- RhNiSi2 (P4mm, tetragonal), Co-for-Ni substitution (Co_Ni), doped with 25% cobalt: r²SCAN density of states within about 0.4 eV of the Fermi level 0.500 states/eV per atom
- HfZr2Se2Te4 (P1, triclinic): LDA density of states within about 0.4 eV of the Fermi level 0.278 states/eV per atom
- Y2Ir3AuSi4 (C222, orthorhombic): r²SCAN density of states within about 0.4 eV of the Fermi level 0.474 states/eV per atom
- KCuF3 (Pm-3m, cubic), Cl-for-F substitution (Cl_F), doped with 4.17% chlorine: r²SCAN density of states within about 0.4 eV of the Fermi level 0.337 states/eV per atom
- Ta2Ge (I4/mcm, tetragonal), neutral N interstitial defect (N_i), periodic cell with 24 atoms: vdW-DF-C09 density of states within about 0.4 eV of the Fermi level 0.567 states/eV per atom
- Na2TcI6 (R-3, rhombohedral), Te-for-I substitution (Te_I), site fraction 1/24: r²SCAN-L density of states within about 0.4 eV of the Fermi level 0.762 states/eV per atom
- Fe15Co (Pm-3m, cubic), neutral missing Fe atom (v_Fe) (site 3 of 4), periodic cell with 32 atoms: PBEsol density of states within about 0.4 eV of the Fermi level 0.979 states/eV per atom, spin polarisation near the Fermi level 23.81 %, net spin moment of the cell 66.61 μB, largest spin moment on one atom 2.391 μB
- Ca3ScCu4 (P4/mmm, tetragonal): WC density of states within about 0.4 eV of the Fermi level 0.722 states/eV per atom
- HfZrCS (P-6m2), P substituting for S (next to 6 Hf), 1 in 8: LDA density of states within about 0.4 eV of the Fermi level 0.206 states/eV per atom
- Ti3Ta3C4Si2 (P-3m1, trigonal), neutral missing Si atom (v_Si), periodic cell with 48 atoms: r²SCAN density of states within about 0.4 eV of the Fermi level 0.346 states/eV per atom
- Zr2WMoC4 (P2/m, monoclinic), neutral missing C atom (v_C) (next to 1 Mo, 2 W and 3 Zr), periodic cell with 32 atoms: PBEsol density of states within about 0.4 eV of the Fermi level 0.324 states/eV per atom
- Heusler FeCo2Ge, Si-for-Ge substitution (Si_Ge), site fraction 1/8: r²SCAN density of states within about 0.4 eV of the Fermi level 0.250 states/eV per atom, spin polarisation near the Fermi level 18.44 %, net spin moment of the cell 48 μB, largest spin moment on one atom 3.155 μB
- Ru6CoAg (P4/mmm, tetragonal), Ni-for-Co substitution (Ni_Co), site fraction 1/4: HSE06 density of states within about 0.4 eV of the Fermi level 0.871 states/eV per atom
- Sc2Mn2CSi2 (I4/mmm), neutral C vacancy, 35-atom cell: HSE06 density of states within about 0.4 eV of the Fermi level 0.370 states/eV per atom, spin polarisation near the Fermi level 11.13 %, net spin moment of the cell 37.99 μB, largest spin moment on one atom 3.188 μB
- TiNbNi2Si4 (P4mm, tetragonal), neutral missing Si atom (v_Si) (site 2 of 3), periodic cell with 32 atoms: HSE06 density of states within about 0.4 eV of the Fermi level 0.463 states/eV per atom
- IrGa4Al (I4/mcm, tetragonal), Si-for-Ga substitution (Si_Ga), site fraction 1/16: PBEsol (remark: doubtful) density of states within about 0.4 eV of the Fermi level 0.359 states/eV per atom